First-principles data

* Sc₂Cu₃Al intermetallic (P6₃/mmc), neutral Al monovacancy (V_Al), 36-atom supercell: r2SCAN (remark: doubtful: the average over energy may be far from the value at the Fermi level itself, and can even change the other way) density of states within about 0.4 eV of the Fermi level 0.695 states/eV per atom
* SnGe₄ (tin germanide) (I4₁/a), In-on-Sn substitution (In_Sn), 1 out of 6: PBEsol density of states within about 0.4 eV of the Fermi level 0.154 states/eV per atom
* TaMoSi (tantalum molybdenum silicide) (Ima2), (010) surface, thickness t = 12.0 Å: r2SCAN mean distance to the nearest neighbour 2.532 Å, distance between the film's outermost nuclei 10.49 Å, shortest distance between two atoms 2.420 Å
* Mg12PtIn3 (P4/mmm), Sn substituting for In (site 2 of 2), 1 in 6: r2SCAN substitution energy -0.10 eV
* Heusler Rh2CuSn (Fm-3m): HSE06 density of states within about 0.4 eV of the Fermi level 0.277 states/eV per atom
* VO₂ (vanadium oxide) (I4/m), (110) surface, thickness t = 14.1 Å: r2SCAN mean distance to the nearest neighbour 1.827 Å, distance between the film's outermost nuclei 13.40 Å, shortest distance between two atoms 1.747 Å
* Ba₄MgIn intermetallic (P4/mmm): r2SCAN volume 48.9 Å³ per atom
* TiAu₉ intermetallic (C2/m), (010) surface, thickness t = 6.0 Å: HSE06 (remark: doubtful: it includes the strain energy of another functional's geometry) surface energy 1.19 J/m²
* YbCu4Cd (F-43m), neutral Cu-on-Cd antisite, 24-atom cell, from the pure elements: HSE06 (remark: doubtful: it includes the strain energy of another functional's geometry) defect formation energy 0.46 eV
* Mg₂Y₃In intermetallic (P4/mmm), (110) surface, thickness t = 8.0 Å: AM05 (remark: doubtful: it includes the strain energy of another functional's geometry) surface energy 1.11 J/m²
* CoInSn intermetallic (P4/mbm): PBEsol calculated band gap 0.00 eV
* CaMnFeSi₂ (calcium manganese iron silicide) (I-4m2), (100) surface, thickness t = 7.7 Å: BLYP net moment 0.80 μB per atom